{"compound": "monoclinic Br2 Nb1 O1", "space_group": "C2/m, monoclinic", "method": "HSE06+D3", "cell volume per atom [Å³ per atom]": 23.2}